Simulation summary

Q: What does LAK on r²SCAN geometries give for an O atom (bonded to 1 In and 3 Zn; 3.26 Å from the defect) at interstitial H (charge -1; as a hydroxyl; nearest metals Zn at 2.3 Å, In at 2.4 Å, Zn at 2.4 Å, Zn at 2.5 Å and Zn at 2.8 Å) in InGaZnO$_4$ with an amorphous structure (remark: such values missed their lab check; a learned potential made the glass; it may ionize in a larger cell; metals trap two of the electrons, and in HSE06 such forms are almost never as stable as charge +1; includes a lasting rearrangement of the glass; the sign means little, as η is near 1)?
A: The ¹⁷O quadrupolar coupling constant C_Q is 2.37 MHz.